DFT results

When GaPdY₄ (C2/c) is calculated with r2SCAN, the magnetic moment at the Ga site is -0.06 μB. When GdLa₇O₁₂ (I2₁2₁2₁) is calculated with r2SCAN, the magnetic moment at the Gd site is 6.86 μB. We ran r2SCAN on RhCoSc₂ (P4/mmm) and found that its magnetic moment at the Sc site is -0.21 μB, its magnetic moment at the Co site is 1.22 μB and its magnetic moment at the Rh site is 0.04 μB. We ran r2SCAN on Mn₃Zr₂Ge (C2/m) and found that its magnetic moment at the Zr site is -0.45 μB. We ran r2SCAN on RuMnHf₂ (Fm-3m) and found that its magnetic moment at the Hf site is -0.14 μB. When TiZrCuS₄ (Imma) is calculated with r2SCAN, the magnetic moment at the Zr site is 0.06 μB and the magnetic moment at the Ti site is 0.48 μB. When ZnNi₂Co (Cmmm) is calculated with r2SCAN, the magnetic moment at the Co site is 2.06 μB and the magnetic moment at the Ni site is 0.47 μB. When Na3TiCl6 (P21/c) is calculated with r2SCAN+U, the magnetic moment at the Ti site is 0.84 μB. When Cu₂AgSrF₈ (I-4) is calculated with r2SCAN, the magnetic moment at the Ag site is -0.28 μB. When FeCuF₆ (R-3) is calculated with r2SCAN+U, the magnetic moment at the Cu site is -1.19 μB, the magnetic moment at the Fe site is 4.01 μB and the magnetic moment at the F site is -0.03 μB. We ran r2SCAN+rVV10 on Au₂GdKSb₂ (P-3m1) and found that its magnetic moment at the Gd site is 7.08 μB. When RuVNbTa (F-43m) is calculated with r2SCAN, the magnetic moment at the Ta site is -0.10 μB, the magnetic moment at the Nb site is -0.16 μB, the magnetic moment at the V site is 0.90 μB and the magnetic moment at the Ru site is 0.09 μB. When Pd₅Fe (Cmmm) is calculated with r2SCAN, the magnetic moment at the Fe site is 3.59 μB. When AmNa₅O₄ (Immm) is calculated with r2SCAN, the magnetic moment at the Am site is 5.43 μB. When Pu7SbBr12 (R-3) is calculated with r2SCAN+U, the magnetic moment at the Sb site is -0.13 μB. When PdCa₂K₃O₆ (C2/m) is calculated with r2SCAN, the magnetic moment at the Pd site is 0.31 μB.